DFT results

r2SCAN run on Al₁₀ReMn in Imm2, No. 44 finished: highest zone-center phonon frequency of the computed cell = 450.8 cm^-1, mixing enthalpy with respect to P-62m MnAl₅ and P-62m ReAl₅ = 4.270 meV atom⁻¹
r2SCAN run on PdCaH₄ in Immm, No. 71 finished: highest zone-center phonon frequency of the computed cell = 1987 cm^-1